Simulation summary

Task: estimate the DFT (PBEsol) result for Ti₃Hf₂CN₄ (#166).
Answer: average DOS within approximately ±0.2 eV of the Fermi level 0.360 states/eV per atom

Task: estimate the r2SCAN+rVV10 result for antimony (#221) (at a pressure of 1 GPa).
Answer: N(EF) 0.440 states/eV per atom and avg. Fermi velocity vF 16.82 10⁵ m/s

Q: What does DFT (PBEsol) give for the palladium gallium arsenide Pd₅GaAs (#123) (+1% strain along the [110] axis, no transverse cell relaxation)?
A: The mean nearest-neighbor separation is 2.562 Å, the shortest bond length from Ga to its first coordination sphere is 2.745 Å and the longest Ga–X distance (X = first-shell neighbor) is 2.808 Å.

Q: What does DFT (PBEsol) give for zinc silicon nitride (#160)?
A: The computed smallest direct gap is 0.716 eV.